We ran PBEsol+SOC on V6N (P-31m) (constrained to the Mn6N lattice) and found that its electronic DOS in a window of about ±0.2 eV centered on the Fermi energy is 1.252 states/eV per atom. We ran OFR2 on Ti2Rh4SiGe (Cmmm) (under biaxial strain of +0.75% in the (001) plane) and found that its electronic DOS in a window of about ±0.2 eV centered on the Fermi energy is 0.368 states/eV per atom, its total energy per atom referenced to zero strain is 2.318 meV per atom and its average in-plane normal stress (+ tensile, − compressive) is 3.603 GPa. When SrZnSi (P63/mmc) (constrained to the BaZnSi lattice) is calculated with HSE12s, the electronic DOS in a window of about ±0.2 eV centered on the Fermi energy is 0.193 states/eV per atom. We ran r²SCAN on TaV2Si6 (C222) (constrained to the TaNb2Si6 lattice) and found that its electronic DOS in a window of about ±0.2 eV centered on the Fermi energy is 0.472 states/eV per atom. We ran r²SCAN on SnGe7C2 (I-4m2) and found that its electronic DOS in a window of about ±0.2 eV centered on the Fermi energy is 0.167 states/eV per atom. We ran HISS on RhSn2 (I4/mcm) (-1% biaxial strain in the (001) plane) and found that its electronic DOS in a window of about ±0.2 eV centered on the Fermi energy is 0.274 states/eV per atom, its total energy per atom referenced to zero strain is 3.274 meV per atom and its average in-plane normal stress (+ tensile, − compressive) is -2.720 GPa. We ran HISS+SOC on Ti5Rh (P4/mmm) and found that its electronic DOS in a window of about ±0.2 eV centered on the Fermi energy is 0.720 states/eV per atom. We ran LDA on CaNbO3 (R3c) and found that its electronic DOS in a window of about ±0.2 eV centered on the Fermi energy is 0.325 states/eV per atom. When ZnPd2Cu (Fm-3m) (under biaxial strain of +0.8% in the (110) plane) is calculated with r²SCAN, the electronic DOS in a window of about ±0.2 eV centered on the Fermi energy is 0.164 states/eV per atom, the Fermi velocity averaged over the Fermi surface is 10.08 10⁵ m/s, the total energy per atom referenced to zero strain is 1.534 meV per atom and the average in-plane normal stress (+ tensile, − compressive) is 2.218 GPa. We ran SCAN on ScZr2Mg (I-4m2) and found that its electronic DOS in a window of about ±0.2 eV centered on the Fermi energy is 1.202 states/eV per atom and its Fermi velocity averaged over the Fermi surface is 2.482 10⁵ m/s. When BaNi (P63/mmc) is calculated with PBEsol+SOC, the electronic DOS in a window of about ±0.2 eV centered on the Fermi energy is 0.805 states/eV per atom. When InGa4Bi5 (I-4m2) (constrained to the InGa4Sb5 lattice) is calculated with r²SCAN+SOC, the electronic DOS in a window of about ±0.2 eV centered on the Fermi energy is 0.080 states/eV per atom.